{"compound": "tetragonal Ta4SeS", "space_group": "P4mm", "system": "Te_{S}, 1 in 4", "method": "optB88-vdW", "remark": "doubtful: it includes the strain energy of another functional's geometry", "substitutional energy [eV]": 1.67}
{"compound": "trigonal Mg3SSeTe", "space_group": "P3m1", "system": "(11-20) surface, 4.3 Å film", "method": "r²SCAN", "remark": "doubtful: it includes the strain energy of another functional's geometry", "specific surface energy [J m⁻²]": 0.38}
{"compound": "trigonal Bi3Te2Se", "space_group": "P3m1", "method": "MACE-MPA-0+D3(BJ) (machine-learned potential)", "formation enthalpy [eV atom⁻¹]": -0.27}
{"compound": "monoclinic Pd2Pt3", "space_group": "C2/m", "method": "WC", "N(E) within ~0.2 eV of EF [states/eV per atom]": 1.783}
{"compound": "Ge2Si", "space_group": "C2/c", "system": "(001) surface, 6.5 Å film, hydrogen-capped", "method": "r²SCAN", "γ (relative to bulk and molecular H2) [J m⁻²]": 0.220}
{"compound": "trigonal GaAlN2", "space_group": "P3m1", "method": "PBE0@PBE", "theoretical energy gap [eV]": 4.87}
{"compound": "CoAs", "space_group": "Pnma", "system": "(010) surface, 5.2 Å film", "method": "GGA-PBE", "N(E) within ~0.4 eV of EF [states/eV per atom]": 0.875, "degree of spin polarisation around EF [%]": -17.02, "maximum spin magnetic moment on a single atom [μB]": 0.575}
{"compound": "tetragonal CuNi", "space_group": "P4/nmm", "method": "GGA-PBEsol", "unit-cell parameter a [angstrom]": 2.482, "lattice parameter c [angstrom]": 7.063, "crystallographic density Dx [g cm⁻³]": 9.329, "mean NN distance [angstrom]": 2.454, "shortest nearest-neighbor distance [angstrom]": 2.425}